First-principles data

Zr₃Ir₂AuZn₃ [P6̄2m]; r²SCAN; bare intraband plasma frequency ħω_p 3.20 eV; smallest eigenvalue of the unscreened plasma frequency tensor 2.79 eV; lowest plasmon energy 13.53 eV; opaque-surface solar absorptance α_sol 42 %; visible light transmittance of a 10 nm film 18 %; width of the hyperbolic frequency range 0.00 eV
La4YSc3Se8 [R-3m]; r²SCAN; bare intraband plasma frequency ħω_p 4.73 eV; smallest eigenvalue of the unscreened plasma frequency tensor 4.60 eV; lowest plasmon energy 11.34 eV; localized surface plasmon resonance quality factor −ε1/ε2 at 633 nm 0.80; opaque-surface solar absorptance α_sol 41 %; visible light transmittance of a 10 nm film 74 %
Ca₂ZnAl₂ [C2/m]; r²SCAN; bare intraband plasma frequency ħω_p 3.67 eV; smallest eigenvalue of the unscreened plasma frequency tensor 2.93 eV; lowest plasmon energy 11.97 eV; localized surface plasmon resonance quality factor −ε1/ε2 at 633 nm 0.39; opaque-surface solar absorptance α_sol 38 %; visible light transmittance of a 10 nm film 29 %
LaRhZn₃ [P2₁/m]; r²SCAN; bare intraband plasma frequency ħω_p 3.86 eV; smallest eigenvalue of the unscreened plasma frequency tensor 3.08 eV; lowest plasmon energy 13.21 eV; localized surface plasmon resonance quality factor −ε1/ε2 at 633 nm 0.05; opaque-surface solar absorptance α_sol 41 %; visible light transmittance of a 10 nm film 22 %
SrMg5Pt2 [Immm]; r²SCAN; bare intraband plasma frequency ħω_p 5.13 eV; smallest eigenvalue of the unscreened plasma frequency tensor 4.97 eV; lowest plasmon energy 8.73 eV; localized surface plasmon resonance quality factor −ε1/ε2 at 633 nm 1.1; opaque-surface solar absorptance α_sol 27 %; visible light transmittance of a 10 nm film 37 %
LaSc4Pd5 [P4/mmm]; r²SCAN; bare intraband plasma frequency ħω_p 4.91 eV; smallest eigenvalue of the unscreened plasma frequency tensor 2.45 eV; lowest plasmon energy 10.80 eV; localized surface plasmon resonance quality factor −ε1/ε2 at 633 nm 0.61; opaque-surface solar absorptance α_sol 38 %; visible light transmittance of a 10 nm film 46 %
La3Rh3Ga8 [C2/m]; r²SCAN; bare intraband plasma frequency ħω_p 2.80 eV; smallest eigenvalue of the unscreened plasma frequency tensor 1.94 eV; lowest plasmon energy 13.75 eV; localized surface plasmon resonance quality factor −ε1/ε2 at 633 nm 0.05; opaque-surface solar absorptance α_sol 42 %; visible light transmittance of a 10 nm film 22 %
Sr₂Ge₂Bi [Cmmm]; r2SCAN+rVV10; bare intraband plasma frequency ħω_p 3.56 eV; smallest eigenvalue of the unscreened plasma frequency tensor 3.44 eV; lowest plasmon energy 12.76 eV; opaque-surface solar absorptance α_sol 54 %; visible light transmittance of a 10 nm film 33 %; width of the hyperbolic frequency range 0.00 eV
YScIn₂ [Fm3̄m]; r²SCAN; bare intraband plasma frequency ħω_p 3.25 eV; lowest plasmon energy 12.64 eV; localized surface plasmon resonance quality factor −ε1/ε2 at 633 nm 0.06; opaque-surface solar absorptance α_sol 41 %; visible light transmittance of a 10 nm film 20 %; average interband dielectric loss factor ε″ over the 800–2500 nm band 33
TiCuAl [P6̄2m]; r²SCAN; bare intraband plasma frequency ħω_p 2.41 eV; smallest eigenvalue of the unscreened plasma frequency tensor 2.27 eV; lowest plasmon energy 16.09 eV; localized surface plasmon resonance quality factor −ε1/ε2 at 633 nm 0.00; opaque-surface solar absorptance α_sol 44 %; visible light transmittance of a 10 nm film 22 %
Rh₇Ga [Fm3̄m]; r²SCAN; bare intraband plasma frequency ħω_p 7.57 eV; localized surface plasmon resonance quality factor −ε1/ε2 at 633 nm 1.2; opaque-surface solar absorptance α_sol 20 %; visible light transmittance of a 10 nm film 15 %; average interband dielectric loss factor ε″ over the 800–2500 nm band 60
CrFe₂Pt [I4/mmm]; r²SCAN; bare intraband plasma frequency ħω_p 5.26 eV; smallest eigenvalue of the unscreened plasma frequency tensor 5.11 eV; lowest plasmon energy 11.27 eV; opaque-surface solar absorptance α_sol 42 %; visible light transmittance of a 10 nm film 16 %; width of the hyperbolic frequency range 0.00 eV